## aqueous [Mn(C6H5O7)(H2O)3], octahedral, quintet, ligand bound by 1 alcohol O and 2 carboxyl O, protonated at carboxyl O; ligand, in any protonation state: citrate
ωB97M-V/SMD//B3LYP-D4 with no outer waters results
HOMO energy: -9.650 eV
energy of the lowest unoccupied molecular orbital (which may be diffuse): -1.146 eV
continuum solvation energy: -316.6 kJ/mol
dipole magnitude: 25.17 D

## H2O adsorbed on Ru(0001) precovered with 1.3 dmpd per nm², 1.59 nm² cell, dmpd: 2,4-dimethylpentadienyl
rev-vdW-DF2 results
remark: this method missed its lab check on clean surfaces
adsorbate binding energy (negative = attractive): -0.52 eV

## monoclinic HfO2 [P21/c], Sc on Hf's site next to a vacancy of O, charge +2, spin 1/2, on the O site with 3 Hf at a mean 2.08 Å, about C1 symmetry, nucleus: Hf with 7 O at 2.04 to 2.31 Å, 2.31 Å from the atom with the most spin
r2SCAN on HSE06 geometries results
atomic spin population (Voronoi partitioning): -0.009 electrons

## NiSi [Pnma], randomly placed F atoms on Si sites, 12.0 per 100 lattice sites, or 24% of the Si sites
r2SCAN on PBEsol geometries results
remark: the lattice partly rebuilt itself on relaxing; a cell changed shape, which a film might not allow; not fully relaxed
Fermi-level DOS per atom: 0.37 states/(eV atom)

## a free-standing (001) film of 6 cation layers cut from polar orthorhombic (Pca21) ZrO2, polar axis c, 1×2 cell, with 2 × (OH⁻ added on the positive face and H⁺ added on the negative face), doped with 2 Gd for Zr and 1 O vacancy per 53 Å² cell, dopants in the middle layers
LDA on r2SCAN+rVV10 geometries results
remark: not checked against measurements; the doped film is only metastable; includes a rearrangement of a face; sensitive to the arrangement of H; its sign can depend on which middle layer the dopants took
change in E_vac(positive polar face) − E_vac(negative polar face) due to doping: -1.34 eV

## surface reaction of acac ligands with adsorbed HCOOH to adsorbed Hacac and HCOO on Rh(100), Hacac: acetylacetone (enol), acac: acetylacetonate
RPBE//rev-vdW-DF2 results
remark: not checked against measurements
ΔE of reaction with adsorbates at infinite separation: -0.49 eV

## a Si dangling bond (backed by two Si and one O) near the interface of Al2O3 on Si(001), 0.6 Å into the Si from interface 2, the lower (001) face of Si against Al2O3, total charge 0, reaction: Si• + HCl → Si-Cl + H
RPBE results
remark: one path at one site in one model; the released atom ends up bonded, not free; an end point may not be fully relaxed; the path dips below its end; not checked against measurements
FS energy referenced to the separated reactants, neutral dangling bond and gas-phase HCl: 0.40 eV

## NbSi2 [#180], interstitial P atom, under 1 bar each of PH3 and H2, if no compound forms
r2SCAN meta-GGA results
remark: not checked against measurements
log10 of the equilibrium concentration of dissolved P in atoms per host atom at 100 °C: -39.5
log10 of the equilibrium concentration of dissolved P in atoms per host atom at 400 °C: -21.8
log10 of the equilibrium concentration of dissolved P in atoms per host atom at 800 °C: -13.5

## GaN(10-10) (one OH per top Ga, one H per top N) after HF adsorption of 2.0 nm⁻², 0.99 nm² cell
r2SCAN+rVV10 results
remark: a rebuilt layer, which a real surface needn't reach; from a provisional projection
H-O ICOHP (avg.), added H attached to 1 O: -9.31 eV
ICOBI bond index of the H–O bonds, averaged over added H with O coordination number 1: 0.74

## rutile TiO2, complex formed by Al substituting for Ti and Ga substituting for Ti, charge -1, spin 1/2, about C1 symmetry, nucleus: O with 3 Ti at 1.94 to 1.98 Å, 2.73 Å from the atom with the most spin, mean of 2 alike
HSE06 hybrid DFT results
remark: this charge is never the stable one
¹⁷O Fermi contact term: -2.94 MHz
¹⁷O dipolar hyperfine coupling T (A∥ = a_iso + 2T): -3.30 MHz
¹⁷O quadrupole coupling constant: 1.89 MHz
EFG asymmetry parameter η: 0.66
atomic spin population (Voronoi partitioning): 0.017 electrons
integrated p spin density inside the atomic PAW sphere: 0.015 electrons

## beta-Ga2O3 [#12], complex formed by C substituting for O and the O vacancy, on the O site with 4 Ga neighbours at a mean 2.01 Å and the O site with 3 Ga neighbours at a mean 1.87 Å, net spin 1 μB at charge -1 and 0 μB at charge -2, in a metastable form at charge -1
HSE06 hybrid DFT results
remark: one charge is never the lowest (negative U); the host also self-traps holes; such energies were too low in their lab check
vertical emission energy for radiative hole capture at charge state -2: 2.03 eV

## InP:Al (F-43m, N_Al = 6.1×10²⁰ cm⁻³, 3.12% of In sites), periodic array of neutral dopants, at the undoped r2SCAN+rVV10 lattice, no spin-orbit coupling
LAK on r2SCAN geometries results
remark: not checked against measurements
shift of the valence band maximum on doping, referenced to the host atomic cores: -0.019 eV
spectral weight retained by the valence band edge: 98 %
fraction of the valence band edge state on aluminum: 0.3 %
conduction-band shift ΔEc relative to the undoped crystal, aligned at the host cores: 0.006 eV
remaining spectral weight at the bottom of the conduction band: 100 %
Al contribution to the conduction band minimum: 0.9 %

## SiH3SiH2SiH2 on Ru/Si-terminated RuSi(110) (CsCl type) with 12.3 O/nm² precoverage, 0.97 nm² cell
optB88-vdW//rev-vdW-DF2 results
remark: the same calculation in rev-vdW-DF2 missed its lab check on clean surfaces; the surface itself rearranges; the layer rearranges into a lower form than its reference; the search may have missed a lower arrangement of the layer; may include a further rebuilding of the surface
formation energy ΔEf with respect to gaseous SiH4 and H2: -0.19 eV

## ordered In0.5Ga0.5As, Ga PKA, CuAu-ordered zinc blende structure, bonded to 4 As, 144-atom cell at 0 K, kicked along [-0.61 -1 0.69], 12° from pointing at a bonded neighbour, on a line that passes 0.5 Å from the As atom 2.4 Å ahead
r2SCAN molecular dynamics results
remark: not checked against measurements; from the kinematics of one head-on collision with a free atom
minimum incident H ion energy to transfer the threshold displacement energy (any surviving defect): 267 eV
minimum incident He ion energy to transfer the threshold displacement energy (any surviving defect): 73.0 eV
minimum incident B ion energy to transfer the threshold displacement energy (any surviving defect): 32.3 eV
minimum incident F ion energy to transfer the threshold displacement energy (any surviving defect): 22.3 eV
minimum incident Ar ion energy to transfer the threshold displacement energy (any surviving defect): 16.2 eV
minimum incident As ion energy to transfer the threshold displacement energy (any surviving defect): 15.0 eV

## AlN, complex formed by S substituting for N and S substituting for N, in its lowest form at each charge
HSE06 hybrid DFT results
remark: its two charges lie on unlike sites or axes; not checked against measurements
transition level ε(-1/0) measured from the VBM: 5.48 eV
pressure dependence of the (0/-1) level above EV, d(ET − EV)/dP: 22 meV/GPa
∂(E_CBM − ε(0/-1))/∂P: 22 meV/GPa

## aqueous reaction Si(NHSiH3)2(NH2)-NH2 + H2F3⁻ (Si–N scission, SiN_x cluster model), 3 further explicit waters, etchant at 1 mol/L, associative path
r2SCAN-D4/SMD//B3LYP-D4 results
remark: this method missed its lab check; the change with temperature is unreliable; another path, with a much lower barrier, may be taken instead; a deeper minimum may come first, from which it would be higher; ωB97M-V's Si-N barriers are far below those from measured etch rates
log10 k (Eyring, per bond, k in s⁻¹, 80 °C, 1 M etchant): 9.5

## In-Ga-Zn oxide (amorphous, 3:1:1 metal atomic ratio), O atom (bonded to 3 In and 1 Ga; 2.58 Å from the defect) at an O vacancy with one H 3.6 Å away (charge -1; as H on metal; the missing O was bonded to 3 In; the metals nearest to the vacant site are Ga at 1.7 Å, In at 1.7 Å, In at 2.3 Å, In at 3.1 Å and In at 3.1 Å)
r2SCAN meta-GGA results
remark: such values missed their lab check; a learned potential made the glass; it may ionize in a larger cell; metals trap two of the electrons, and in HSE06 such forms are almost never as stable as charge +1
¹⁷O quadrupolar coupling constant C_Q: 3.80 MHz
EFG asymmetry parameter η: 0.79

## corundum (Al2O3), Ge substituting for Al, net spin 1 μB at charge -2 and 0 μB at charge -3
DD-r2SCAN results
remark: one charge is never the lowest (negative U); one vibration describes it poorly; such values missed their lab check
Huang–Rhys factor in charge state -2, starting from the geometry of charge state -3: 38
effective mode energy in charge state -2, one-dimensional -2/-3 configuration coordinate: 38 meV
Huang–Rhys factor in charge state -3, starting from the geometry of charge state -2: 39
effective mode energy in charge state -3, one-dimensional -2/-3 configuration coordinate: 41 meV
photoluminescence linewidth at 0 K for recombination of a valence-band hole with the defect in charge state -3: 0.61 eV

## α-cristobalite SiO2(101) with 4.9 single silanols per nm², band of the Si-O stretch of OH bonded to Si (mixed with the bend of OH bonded to Si; motion of the slab's own bonds; 5 modes per cell) at the reacting site before the step O-SiMe3* + MoO2Cl2 → O-MoO2Cl* + SiMe3Cl (earlier: SiMe3(NMe2) binds at O-H and loses NMe2 as HNMe2), 1.6 nm² cell
r2SCAN+rVV10 results
remark: such values missed their lab check in r2SCAN+rVV10
ω_harm (lowest mode of the band): 894 cm^-1
harmonic frequency ω of the band's highest-frequency mode: 976 cm^-1

## β-Si3N4(0001) with 6.0 OH and 6.0 NH per nm², after replacing 4.0 OH per nm² by Br, reaction OH(surface) + 1/2 Br2(g) → Br(surface) + 1/2 O2(g) + 1/2 H2(g), 1.50 nm² cell
HSE06//r2SCAN+rVV10 results
remark: not checked against measurements; the starting surface has a lower form
mean reaction energy between zero coverage and this coverage: 2.44 eV

## monoclinic ZrO2, Cr substituting for Zr, charge 0, spin 1, about C1 symmetry, nucleus: O with 1 Cr at 1.79 Å and 2 Zr at 2.25 to 2.27 Å, 1.79 Å from the atom with the most spin
r2SCAN on HSE06 geometries results
¹⁷O quadrupole coupling constant: 3.38 MHz
atomic spin population (Voronoi partitioning): -0.050 electrons

## surface reaction cyclo[CH(SiH3)CHCHCHCH]* → (Cp)* + SiH3* on ZrSi2(021) (Si-terminated, lattice axes ordered c < a < b)
RPBE//rev-vdW-DF2 results
activation energy from the adsorbed reactant: 0.84 eV
transition-state energy referenced to the vapour-phase reactant: 0.83 eV

## amorphous In-Zn oxide (In:Zn = 1:5), O atom (bonded to 1 In and 3 Zn; 3.04 Å from the defect) at interstitial H (charge -1; as a hydroxyl; nearest metals Zn at 2.4 Å, Zn at 2.4 Å, Zn at 2.5 Å, Zn at 2.6 Å and Zn at 2.6 Å)
r2SCAN meta-GGA results
remark: such values missed their lab check; a learned potential made the glass; it may ionize in a larger cell; metals trap two of the electrons, and in HSE06 such forms are almost never as stable as charge +1; includes a lasting rearrangement of the glass
¹⁷O quadrupolar coupling constant C_Q: 2.23 MHz
EFG asymmetry parameter η: 0.58

## NiGe [#62], MnP-type structure, axes b < a < c, in shear on (010) along [001], other stresses relaxed
r2SCAN meta-GGA results
minimum phonon frequency over q-points commensurate with a small supercell at a shear strain of 8.8% (excluding acoustic modes at Γ, imaginary given as negative): 2.84 THz

## Dy2O3 [Ia-3], Ce on Dy's site, on the 8a site with 6 O neighbours at a mean 2.28 Å, with the pure elements as reservoirs
r2SCAN with HSE06 band edges results
remark: the guest's 4f shell is frozen; not checked against measurements
ΔHf (EF = E_VBM + Eg/2): -0.29 eV
most stable charge state with the Fermi level at midgap: 1 e

## 4H-SiC, complex formed by an interstitial N atom and an interstitial N atom, in its lowest form at each charge
DD-r2SCAN results
remark: not checked against measurements
transition level ε(-2/0) measured from the VBM: 2.87 eV
pressure dependence of the (0/-2) level above EV, d(ET − EV)/dP: 3 meV/GPa
∂(E_CBM − ε(0/-2))/∂P: 0 meV/GPa

## Hf2Si2O5N2 (amorphous), reaction Hf-O + NH3 → Hf-NH2 + H-O of one molecule with one Hf-O bond, at one 2.33 Å bond picked as typical, with the attacked Hf bonded to 5 O and 2 N, and the leaving O to 1 Si and 2 Hf at angles of 87° and 108° to the bond
rev-vdW-DF2 on r2SCAN+rVV10 geometries results
remark: not checked against measurements; a learned potential made the glass; other bonds change too; the search is unsure in glasses with a metal
reactant complex energy with respect to the isolated molecule and the empty glass: 0.45 eV

## hexagonal La2O3, complex formed by Ge substituting for La and N substituting for O, in its lowest form at each charge
r2SCAN meta-GGA results
remark: not checked against measurements
defect relaxation volume in charge state +3 at EF = E_VBM: 6.1 Å^3
Ω_rel for q = +3 with EF at the conduction-band minimum: 7.0 Å^3

## amorphous indium gallium oxide with an atomic In:Ga ratio of 2:1, O atom (bonded to 4 In at 2.11 to 2.44 Å), defect-free, quenched sample 8
r2SCAN with semicore states results
remark: such values missed their lab check; a learned potential made the glass
¹⁷O quadrupolar coupling constant C_Q: 2.72 MHz

## bare (110)-oriented tantalum surface, ordered monolayer of the thiol C12H23F3S (R-SH → RS* + ½ H2, R = 12,12,12-trifluorododecyl)
rev-vdW-DF2 results
remark: not checked against measurements; a small difference, which magnifies errors
ΔE per added molecule (3.26 → 3.72 molecules/nm², ΔE < 0 favorable): -2.8 eV
ΔE per added molecule (3.72 → 4.35 molecules/nm², ΔE < 0 favorable): -3.4 eV

## INT3 species formed when aqueous H3PO4 cleaves the Si-O bond of the SiO2 cluster model SiF3-OSiH3, 6 further explicit waters, etchant at 1 mol/L, associative path; at this point: adduct
B3LYP-D4/C-PCM results
Si–O(leaving group) distance: 1.894 angstrom

## atomic I adsorbed on Si-terminated tetragonal MoSi2(112) precovered with 4.0 PF3 per nm², 1.24 nm² cell
r2SCAN+rVV10//rev-vdW-DF2 results
remark: the same calculation in rev-vdW-DF2 missed its lab check on clean surfaces; the layer rearranges into a lower form than its reference; an adsorbed state may be short-lived; the layer has a lower arrangement that the search missed; the search may have missed a lower arrangement of the layer
adsorbate binding energy (negative = attractive): -2.79 eV